Computed values

compound	space group	system	method	remark	result
BaSrTi2O6	P4mm, no. 99	(001)-plane biaxial strain: +1.6%, cell clamped out of plane	r2SCAN meta-GGA	-	energy relative to the unstrained cell 7.685 meV/atom; mean in-plane stress, positive in tension 6.391 GPa
NiRhPdGa	F-43m, no. 216	(001)-plane biaxial strain: +2%, cell clamped out of plane	PET-OMat-S (machine-learned potential)	-	energy relative to the unstrained cell 11.71 meV/atom; mean in-plane stress, positive in tension 6.590 GPa
Ni2AgS4	P2/m	-2.4% biaxial strain in the (001) plane, other dimensions held	r2SCAN meta-GGA	doubtful	energy relative to the unstrained cell 13.47 meV/atom
hexagonal delafossite ScCuO2	-	+1.5% strain along [0001], no Poisson relaxation	rigid-ion Morse (force field)	-	energy relative to the unstrained cell 4.419 meV/atom; uniaxial stress, positive in tension 7.224 GPa
InGa5P2Sb4	P3m1	+1.5% biaxial strain in the (0001) plane, other dimensions held	PET-MAD-S 1.6+D3(BJ) (machine-learned potential)	-	energy relative to the unstrained cell 4.784 meV/atom; mean in-plane stress, positive in tension 1.868 GPa
SnB2VO6	R-3	-1.6% uniaxial strain along [0001]	SevenNet-l3i5 (machine-learned potential)	-	energy relative to the unstrained cell 0.629 meV/atom; uniaxial stress, positive in tension -1.136 GPa
CoPtNiSi3	Pmm2, no. 25	uniaxially strained by -2.4% along [100]	PET-OMat-S (machine-learned potential)	doubtful: it relaxed to a cell whose proportions differ from the given one's by over 8%	energy relative to the unstrained cell 0.160 meV/atom; uniaxial stress, positive in tension -0.208 GPa
TlSe-type InGaSe2	-	under biaxial strain of +3.6% in the (001) plane	optPBE-vdW	-	energy relative to the unstrained cell 10.13 meV/atom; mean in-plane stress, positive in tension 1.619 GPa
GaAl5As6	Pmm2, no. 25	under biaxial strain of +1.2% in the (001) plane	PET-OMAD-S (machine-learned potential)	-	energy relative to the unstrained cell 1.976 meV/atom; mean in-plane stress, positive in tension 1.142 GPa
3R-InAgO2	-	+3.38% [1-100]/[11-20] shear strain	CHGNet 0.3.0 (machine-learned potential)	-	energy relative to the unstrained cell 1.713 meV/atom; shear stress 1.027 GPa
IrGe	Pnma, no. 62	+5.4% [100]/[001] shear strain	SevenNet-0 (machine-learned potential)	-	energy relative to the unstrained cell 6.351 meV/atom; shear stress 2.417 GPa
Ag3PS4	I-42m, no. 121	under biaxial strain of -3% in the (001) plane	SCAN+rVV10	-	energy relative to the unstrained cell 5.192 meV/atom; mean in-plane stress, positive in tension -1.399 GPa
Y3CuSe6	P-1, no. 2	uniaxially strained by +2% along [001]	PET-MAD-S 1.6 (machine-learned potential)	-	energy relative to the unstrained cell 1.728 meV/atom; uniaxial stress, positive in tension 1.102 GPa
KTaO3	Pm-3m	+2% biaxial strain in the (110) plane	WC	-	energy relative to the unstrained cell 12.22 meV/atom; mean in-plane stress, positive in tension 7.451 GPa
CuAlTe2	I-42d, no. 122	uniaxially strained by -1.6% along [100]	PET-OMat-S (machine-learned potential)	-	energy relative to the unstrained cell 0.787 meV/atom; uniaxial stress, positive in tension -0.540 GPa
RhCu2Al4	Cmmm, no. 65	under biaxial strain of -1% in the (001) plane	PET-OMat-S (machine-learned potential)	-	energy relative to the unstrained cell 2.532 meV/atom; mean in-plane stress, positive in tension -2.813 GPa